Q: What does PBE give for Zn2MnLa (space group P4/mmm) (-0.75% biaxial strain parallel to (001))?
A: The magnetic moment is 0.82 μB/atom.

Q: What does PBEsol give for TaZrC2 (space group P4/mmm) (+0.8% biaxial strain parallel to (001))?
A: The D(E) averaged from about 0.2 eV below to about 0.2 eV above EF is 0.288 states/eV per atom, the Fermi velocity averaged over the Fermi surface is 7.479 10⁵ m/s, the E(ε) − E(0) is 2.997 meV atom⁻¹ and the half-trace of the in-plane stress tensor (compression negative) is 5.346 GPa.

Task: estimate the r2SCAN result for ordered PtGe0.25Si0.75 (space group Pm) (-1.2% biaxial strain parallel to (100)).
Answer: a 5.739 Å, b lattice parameter 3.580 Å, c-axis lattice parameter 5.941 Å, volumetric mass density 12.75 g/cm³, nearest-neighbor distance averaged over all atoms 2.428 Å and minimum first-shell coordination distance d_min of Pt 2.410 Å

Q: What does SevenNet-l3i5 (machine-learned potential) give for ScLuTi2O6 (space group P-3m1) (+2.4% biaxial strain in the (10-10) plane)?
A: The E(ε) − E(0) is 10.34 meV atom⁻¹ and the half-trace of the in-plane stress tensor (compression negative) is 5.620 GPa.

Q: What does PW91 give for ordered Ga0.4Al0.6N (space group I-4m2) (6 GPa)?
A: The electron effective mass m* is 0.27 m0.

Q: What does PBE+D3(BJ) give for a 2D sheet of Sb2Te3 (under an in-plane biaxial strain of -1.5%)?
A: The E(ε) − E(0) is 3.694 meV atom⁻¹ and the average in-plane stress (tensile positive) is -1.285 N/m.

Task: estimate the PBEsol result for ZrHfCo4Si4 (space group C2/m) ([100] axis strained uniaxially by +3%).
Answer: D(E) averaged from about 0.2 eV below to about 0.2 eV above EF 0.501 states/eV per atom, E(ε) − E(0) 10.10 meV atom⁻¹ and uniaxial stress σ (positive in tension) 8.271 GPa

Task: estimate the PBEsol result for Co6TiGe6 (space group P6/mmm) (+1% biaxial strain parallel to (11-20)).
Answer: out-of-plane strain ε⊥ for the (11-20) orientation -0.668 %

Q: What does MACE-MPA-0 (machine-learned potential) give for Al4AuMn (space group I422) ([001] axis strained uniaxially by -0.75%)?
A: The volume per atom is 16.1 Å3/atom.

Task: estimate the PBE result for RbLiSO4 (space group P63).
Answer: lowest q = 0 optical phonon frequency ν_opt (minus sign if imaginary) 61.91 cm^-1, average ε∞ 2.252, mean long-wavelength refractive index 1.501 and linear birefringence (e-ray index minus o-ray index) 0.000

Q: What does PBE give for a 2D sheet of SnNbSSe3?
A: The D(E) averaged from about 0.2 eV below to about 0.2 eV above EF is 0.411 states/eV per atom.

Task: estimate the PBE result for Ag2O3 (space group Fdd2) ([001] axis strained uniaxially by -0.5%).
Answer: hole effective mass mh* harmonically averaged over directions 3.120 m0